Q: What does DFT (r2SCAN) give for the (100) surface of PrY3S6 (P21/m) (ending in S over Y, from the bulk band edges) (remark: 4f levels left out)?
A: The electron affinity is 3.95 eV.

Q: What does r2SCAN+U+rVV10 give for FeI₂ (C2/m, no. 12)?
A: The layer electron affinity is 3.94 eV, the layer thickness between outermost nuclei is 3.25 Å, the layer strain when freed is 0.0 %, the layer spacing in the crystal is 6.77 Å and the shortest contact between layers is 4.21 Å.

Q: What does DFT (r2SCAN) give for Hᵢ–Al_{Si} in Si₂N₂O (Cmc2₁, no. 36)?
A: The metastable transition level above valence band (0/-1) is 4.78 eV and the metastable transition level above valence band (-1/-2) is 3.30 eV.

Task: estimate the DFT (r2SCAN) result for a dilute Si solute in Ta5B6 (Cmmm) (remark: it replaces B).
Answer: heat of solution at saturation 1.54 eV and change of volume 7.7 Å³ per solute atom

Task: estimate the hybrid DFT (HSE06) result for Gaᵢ–N_{O} in beta-Ga₂O₃ (remark: N_O–Ga_i(+4) may not be converged).
Answer: transition level above valence band (+4/+2) 0.64 eV and transition level below conduction band (+4/+2) 3.55 eV

Task: estimate the r2SCAN with HSE06 band edges result for 4H-Ge (P6₃/mmc, no. 194).
Answer: p type limit above valence band -1.64 eV and n type limit below conduction band -0.60 eV

Task: estimate the hybrid DFT (HSE06) result for a LaPdSbO₆(101̄2) slab (P3̄1c, no. 163) (terminated by 2 O over 2 O and PdSb, from the bulk band edges).
Answer: ionization potential 7.94 eV

Q: What does DD-RSH-CAM give for the point defect Mn_{Mo} in BaMo₃O₁₀ (P2₁/c, no. 14) (on the 4e position, fractional coordinates 0.35, 0.63, 0.41) (remark: further charges may be stable)?
A: The transition level above valence band (+1/0) is 0.26 eV, the transition level below conduction band (+1/0) is 4.69 eV, the transition level above valence band (0/-1) is 1.74 eV, the transition level below conduction band (0/-1) is 3.21 eV, the transition level above valence band (-1/-2) is 3.07 eV and the transition level below conduction band (-1/-2) is 1.88 eV.

Task: estimate the hybrid DFT (HSE06) result for Ge_{Si}–B_{Si} in β-Si₃N₄ (P6₃/m, no. 176) (remark: some electrons of B_Si–Ge_Si(-3) may be the host's own).
Answer: binding energy (positive if they attract) (Fermi level at the conduction band's bottom) -0.75 eV

Task: estimate the r2SCAN with HSE06 band edges result for the point defect Al_{Ca} in Ca₃AlN₃ (P2₁/c, no. 14) (Wyckoff site 4e at 0.35, 0.72, 0.8, growth conditions giving the lowest defect formation energy) (remark: further charges may be stable).
Answer: formation energy with Fermi level at valence band top (charge +1) -0.45 eV and formation energy with Fermi level at valence band top (charge -1) 5.72 eV

Q: What does DFT (r2SCAN) give for a lacunar spinel GaV₄Se₈(100) slab (F4̄3m, no. 216) (terminated by 4 Se over 2 V)?
A: The tensile surface stress averaged over directions is 0.1 N/m.

Task: estimate the DFT (r2SCAN) result for a dilute Mn impurity in tetragonal Mo₅Si₃ (I4/mcm, no. 140) (remark: it replaces Mo; with a chemical potential of -0.31 eV for the replaced atom).
Answer: heat of solution from its element -0.23 eV

Task: estimate the DFT (r2SCAN) result for a La₃BiO₃(100) slab (C2/m, no. 12) (terminated by O over La₂Bi).
Answer: surface energy 0.61 J/m²

Q: What does DFT (r2SCAN) give for the Ga–Ge antisite pair in Ga₂GeO₄ (Ama2, no. 40) (charge: 0)?
A: The energy to exchange two nearby atoms is 1.33 eV.

Q: What does r2SCAN+rVV10 give for OsOBr₂ (Immm, no. 71)?
A: The layer thickness between outermost nuclei is 3.42 Å, the layer spacing in the crystal is 5.96 Å and the shortest contact between layers is 3.68 Å.

Q: What does r2SCAN with HSE06 band edges give for the point defect V_{Cu} in Cu₂ZnSnSe₄ (I4̄2m, no. 121)?
A: The transition level above valence band (0/-1) is 0.05 eV and the transition level below conduction band (0/-1) is 0.56 eV.

Q: What does r2SCAN+rVV10 with HSE06 band edges give for the point defect P_{Ga} in ordered In₀.₈₇₅Ga₀.₁₂₅P (F4̄3m, no. 216) (remark: further charges may be stable)?
A: The unpaired electrons (charge +2) is 0.00, the unpaired electrons (charge +1) is 1 and the unpaired electrons (charge 0) is 0.00.

Task: estimate the DD-RSH-CAM result for Li on Sc's site in LiScO2 (I41/amd).
Answer: transition level above valence band (+2/+1) 1.80 eV, transition level below conduction band (+2/+1) 5.65 eV, transition level above valence band (-1/-2) 2.08 eV and transition level below conduction band (-1/-2) 5.37 eV

Task: estimate the r2SCAN+rVV10 result for CoMnTe2 (P-4m2).
Answer: volume 25.4 Å³ per atom

Q: What does DFT (r2SCAN) give for a Cd₂OS(010) slab (Cm, no. 8) (terminated by Cd₂OS over Cd₂OS)?
A: The surface energy is 0.54 J/m².

Task: estimate the r2SCAN with HSE06 band edges result for the point defect Oᵢ in In₃PO₄ (P6₃, no. 173) (remark: further charges may be stable).
Answer: zero phonon line (electron capture at charge -1) 0.60 eV, relaxation energy (electron capture at charge -1) 0.46 eV, mean phonon energy (electron capture at charge -1) 37 meV and classical barrier to nonradiative capture (electron capture at charge -1) 0.01 eV

Q: What does r2SCAN+rVV10 with HSE06 band edges give for the point defect Se_{Cl} in C₁₄H₁₄Cl₂N₄Zn (P2₁, no. 4) (Wyck. 2a, frac. coords. 0.39 0.02 0.13)?
A: The unpaired electrons (charge +1) is 0.00, the unpaired electrons (charge 0) is 1 and the unpaired electrons (charge -1) is 0.00.

Task: estimate the DFT (r2SCAN) result for a La₂Mn₂O₃Se₂(103) slab (I4/mmm, no. 139) (terminated by Se over O, from the bulk band edges).
Answer: electron affinity 2.77 eV

Task: estimate the r2SCAN+rVV10 result for a self-trapped hole in Cu2MgSnTe4 (I-4) (remark: no self-trapped carrier was found).
Answer: trapping energy 0.00 eV

Q: What does r2SCAN+rVV10 with HSE06 band edges give for the point defect La_{Sr} in SrMg₂Bi₂ (P3̄m1, no. 164) (at the allowed chemical potentials that minimize its formation energy)?
A: The formation energy with Fermi level in mid gap is -0.20 eV.

Q: What does DFT (r2SCAN) give for a Heusler CuAuZn₂(110) slab (Fm3̄m, no. 225) (terminated by CuAuZn₂ over CuAuZn₂)?
A: The work function is 4.80 eV.

Q: What does r2SCAN with HSE06 band edges give for the point defect Hᵢ in Ca₂TiSnSi₂O₁₀ (P1̄, no. 2) (remark: further charges may be stable)?
A: The zero phonon line (hole capture at charge 0) is 3.71 eV, the relaxation energy (hole capture at charge 0) is 1.04 eV, the mean phonon energy (hole capture at charge 0) is 83 meV, the lower bound on the Huang Rhys factor (hole capture at charge 0) is 12.6, the classical barrier to nonradiative capture (hole capture at charge 0) is 1.72 eV and the emission peak if radiative (hole capture at charge 0) is 2.67 eV.

Task: estimate the r2SCAN with HSE06 band edges result for the point defect N_{O} in TiSn₉O₂₀ (C2/m, no. 12) (Wyckoff site 4i, x = 0.06, y = 0, z = 0.25) (remark: further charges may be stable).
Answer: unpaired electrons (charge 0) 1 and unpaired electrons (charge -1) 0.00

Q: What does DD-RSH-CAM give for the point defect In_{Sr} in SrIn₂S₄ (Fddd, no. 70) (16f lattice site located at 0.12, 0.37, 0.12)?
A: The transition level above valence band (+1/0) is 1.84 eV, the transition level below conduction band (+1/0) is 1.99 eV, the transition level above valence band (0/-1) is 2.13 eV and the transition level below conduction band (0/-1) is 1.70 eV.

Q: What does DFT (r2SCAN) give for the (21-34) surface of In3VO6 (R-3) (ending in InO over InO and O)?
A: The tensile surface stress averaged over directions is 1.1 N/m.

Q: What does r2SCAN with HSE06 band edges give for the point defect Mg_{In} in ordered In₀.₅Al₀.₅N (Pmc2₁, no. 26) (in equilibrium with the competing phases the host would decompose into) (remark: further charges may be stable)?
A: The formation energy with Fermi level at valence band top (charge 0) is 1.53 eV and the formation energy with Fermi level at valence band top (charge -1) is 2.12 eV.

Task: estimate the DFT (r2SCAN) result for the (10-10) surface of GaAlN2 (P3m1) (ending in GaN over AlN and, on the other side, ending in AlN over GaN).
Answer: mean surface energy 2.11 J/m², filled surface states above valence top 0.27 eV, empty surface states below conduction bottom 0.50 eV and mean tensile surface stress averaged over directions -1.7 N/m